First-principles data

Task: estimate the DFT (PBEsol) result for a (010) slab of FeSb2 (~13 Å thick, outermost Sb replaced by Sn).
Answer: near-Fermi-level density of states (DOS, window half-width ≈ 0.2 eV) 0.631 states/eV per atom and maximum spin magnetic moment on a single atom 1.354 Bohr magnetons

Task: estimate the DFT (PBE) result for VWSi4 (C2/m).
Answer: average volume per atom 13 Å³ per atom

Q: What does DFT (PBEsol) give for an Al-on-Ge substitution in cristobalite-type GeO2 (P41212, #92) (substitution level 1/8)?
A: The unit-cell edge length a is 5.042 angstrom, the c is 7.130 angstrom, the mean distance between the dopant and its 4 nearest neighbours is 1.751 angstrom and the atomic volume change ΔΩ/Ω0 is 2.453 %.

Q: What does MACE-MPA-0 (machine-learned potential) give for AlIn3N4 (Pm-3m) (remark: doubtful: the cell and its end members may not have kept one structure)?
A: The E_mix (ref. AlN and InN, both Fm-3m) is 173.8 meV atom⁻¹.